rev-vdW-DF2 predicts that ordered ZrPtSe2.5Te1.5 [#156] has an electronic density of states near the Fermi level (within about 0.4 eV) of 0.341 states/eV per atom.
vdW-DF-C09 gives Sn2P3O10 [Cm] (remark: doubtful: the average over energy may be far from the value at the Fermi level itself, and can even change the other way) an electronic density of states near the Fermi level (within about 0.4 eV) of 0.230 states/eV per atom.
DFT (r2SCAN) gives Ge2HfPd4Si2Zr2 [#71] an electronic density of states near the Fermi level (within about 0.4 eV) of 0.322 states/eV per atom, a Hill-averaged shear modulus GH of 82.95 GPa, an aggregate Young's modulus Y (VRH) of 213.8 GPa, a νH of 0.289, a speed of sound (longitudinal, polycrystalline) of 5.551 km s⁻¹ and an aggregate shear-wave velocity VS of 3.025 km s⁻¹.
rVV10 predicts that Ge2Ni2U [#139] has an electronic density of states near the Fermi level (within about 0.4 eV) of 1.304 states/eV per atom and a largest single-site spin moment (m_max) of 2.089 μB.
hybrid DFT (HSE06) gives Ag8BiCa2Sb [#115] (sheared by +6.75% between the [100] and [001] axes) an electronic density of states near the Fermi level (within about 0.4 eV) of 0.311 states/eV per atom, a strain energy Es of 8.767 meV atom⁻¹ and a τ_shear of 1.846 GPa.
DFT (r2SCAN) predicts that ordered Hf1.5Ti2.5C2SO [#6] (constrained to the Hf3Zr5C4S2O2 lattice) has an electronic density of states near the Fermi level (within about 0.4 eV) of 0.406 states/eV per atom.
LDA (VWN) predicts that FeGa3Mn2 [#123] has an electronic density of states near the Fermi level (within about 0.4 eV) of 0.751 states/eV per atom, a spin polarisation in the vicinity of the Fermi level of -32.67 % and a largest single-site spin moment (m_max) of 2.504 μB.
vdW-DF3-opt2 gives Ag3Au5Ti4 [#44] an electronic density of states near the Fermi level (within about 0.4 eV) of 0.456 states/eV per atom.
DFT-PBEsol gives Ti2VTe4 [P-1] (+2.4% biaxial strain in the (001) plane, other dimensions held) an electronic density of states near the Fermi level (within about 0.4 eV) of 0.784 states/eV per atom, a largest single-site spin moment (m_max) of 1.977 μB, a strain energy Es of 11.13 meV atom⁻¹ and a mean biaxial stress (tension positive) of 3.059 GPa.
BLYP predicts that Au6In5 [#12] (-4.5% [100] uniaxial strain, lateral dimensions fixed) has an electronic density of states near the Fermi level (within about 0.4 eV) of 0.325 states/eV per atom.
OFR2 predicts that ordered Hf0.5Ti0.5MnCu4Ga2 [#139] has an electronic density of states near the Fermi level (within about 0.4 eV) of 0.346 states/eV per atom, a spin polarisation in the vicinity of the Fermi level of 9.71 % and a largest single-site spin moment (m_max) of 3.748 μB.
DFT-PBEsol predicts that Ag8BiIn3 [#160] (remark: doubtful: the k-mesh, or the interpolation on it, may be too coarse) has an electronic density of states near the Fermi level (within about 0.4 eV) of 0.286 states/eV per atom.
DFT-PBEsol predicts that Co7Mo3TiW2 [#160] has an electronic density of states near the Fermi level (within about 0.4 eV) of 1.208 states/eV per atom, a spin polarisation in the vicinity of the Fermi level of -4.21 % and a largest single-site spin moment (m_max) of 0.693 μB.
DFT (LDA) gives Pd2Si2TiW [#11] an electronic density of states near the Fermi level (within about 0.4 eV) of 0.576 states/eV per atom.
DFT-PBEsol predicts that Ti4InAs3 [P63/mmc] (+2% biaxial strain in the (11-20) plane) has an electronic density of states near the Fermi level (within about 0.4 eV) of 0.629 states/eV per atom, a strain energy Es of 7.205 meV atom⁻¹ and a mean biaxial stress (tension positive) of 3.344 GPa.
DFT (r2SCAN) gives FeRu5Sn6 [#12] an electronic density of states near the Fermi level (within about 0.4 eV) of 0.599 states/eV per atom, a spin polarisation in the vicinity of the Fermi level of -29.93 %, a Hill-averaged shear modulus GH of 62.81 GPa, an aggregate Young's modulus Y (VRH) of 164.6 GPa, a largest single-site spin moment (m_max) of 2.997 μB and a νH of 0.310.
vdW-DF2 predicts that ordered Hf0.25Zr0.25Ti0.5NbGe [#38] (at a pressure of 8 GPa) has an electronic density of states near the Fermi level (within about 0.4 eV) of 0.531 states/eV per atom.
rev-vdW-DF2 predicts that S8SnTaW2 [#156] (ε_[11-20] = +2%, uniaxial) has an electronic density of states near the Fermi level (within about 0.4 eV) of 0.230 states/eV per atom, a strain energy Es of 3.900 meV atom⁻¹ and an axial stress under uniaxial loading (tensile positive) of 3.291 GPa.
BEEF-vdW predicts that HfW2 [#194] has an electronic density of states near the Fermi level (within about 0.4 eV) of 0.537 states/eV per atom.
hybrid DFT (HSE06) predicts that Ba2O9PbScTi2 [#164] has an electronic density of states near the Fermi level (within about 0.4 eV) of 0.453 states/eV per atom.
DFT (r2SCAN) gives Ba2GeMg6Si2 [#44] an electronic density of states near the Fermi level (within about 0.4 eV) of 0.359 states/eV per atom and an energy relative to the Amm2 ordering of 0.041 meV atom⁻¹.
DFT-PBEsol predicts that AgCu2Hf3S8 [#166] has an electronic density of states near the Fermi level (within about 0.4 eV) of 0.304 states/eV per atom, a Hill-averaged shear modulus GH of 21.64 GPa, an aggregate Young's modulus Y (VRH) of 60.09 GPa, a second-order elastic constant C11 of 142.8 GPa, a second-order elastic constant C12 of 67.59 GPa and a second-order elastic constant C13 of 64.41 GPa.
vdW-DF2 gives Zr4V4SiGe3 [Pm] an electronic density of states near the Fermi level (within about 0.4 eV) of 0.715 states/eV per atom.
AM05 gives As6Cu6Hf2Ta [#162] an electronic density of states near the Fermi level (within about 0.4 eV) of 0.356 states/eV per atom.
hybrid DFT (HSE06) gives CoMo4NiRu6 [#8] (+1.5% [001] uniaxial strain, lateral dimensions fixed) an electronic density of states near the Fermi level (within about 0.4 eV) of 0.742 states/eV per atom.
DFT (r2SCAN) predicts that Cu9InSn2 [#187] (constrained to the Ag9InSn2 lattice) has an electronic density of states near the Fermi level (within about 0.4 eV) of 0.337 states/eV per atom.
DFT (LDA) gives As2U [#62] an electronic density of states near the Fermi level (within about 0.4 eV) of 2.019 states/eV per atom, a spin polarisation in the vicinity of the Fermi level of 71.88 % and a largest single-site spin moment (m_max) of 1.667 μB. When As2U (P4/nmm) is measured, the ordered moment is 1.61 μB (for U, neutron diffraction).
hybrid DFT (HSE06) gives Fe3Ir5 [#10] an electronic density of states near the Fermi level (within about 0.4 eV) of 0.523 states/eV per atom and a largest single-site spin moment (m_max) of 3.526 μB.
DFT-PBEsol predicts that Al2C4NbSi5 [#156] has an electronic density of states near the Fermi level (within about 0.4 eV) of 0.287 states/eV per atom.
DFT-PBEsol predicts that Ti4CoNi3Si4 [Pm] (-4.5% uniaxial strain along [010], other dimensions held) has an electronic density of states near the Fermi level (within about 0.4 eV) of 0.593 states/eV per atom, a strain energy Es of 24.19 meV atom⁻¹ and an axial stress under uniaxial loading (tensile positive) of -13.39 GPa.
DFT (r2SCAN) gives NbMoAs4 [P2/m] (+0.75% shear strain between [010] and [001]) an electronic density of states near the Fermi level (within about 0.4 eV) of 0.337 states/eV per atom, a strain energy Es of 0.363 meV atom⁻¹ and a τ_shear of 0.885 GPa.
vdW-DF-C09 gives Co3NiSi6Ta2 [#160] (at a pressure of 9 GPa) an electronic density of states near the Fermi level (within about 0.4 eV) of 0.344 states/eV per atom.